CuInHfTe2S (space group Cmcm); r2SCAN; Te 5s electron count per atom (filled states): 1.7; centroid of the occupied Te 5s PDOS (E$_{VBM}$ = 0): -11.46 eV; Te 5p electron count per atom (filled states): 4.4; centroid of the occupied Te 5p PDOS (E$_{VBM}$ = 0): -2.94 eV; S 3p electron count per atom (filled states): 4.8; centroid of the occupied S 3p PDOS (E$_{VBM}$ = 0): -4.29 eV
YCo3Ni2 (space group P6/mmm); r2SCAN; Y 4d electron count per atom (filled states): 2.3; normalized first moment of the occupied Y 4d projected density of states about E$_{F}$: -2.86 eV; Co 3d electron count per atom (filled states): 7.7; normalized first moment of the occupied Co 3d projected density of states about E$_{F}$: -2.82 eV; Ni 3d electron count per atom (filled states): 8.8; normalized first moment of the occupied Ni 3d projected density of states about E$_{F}$: -2.30 eV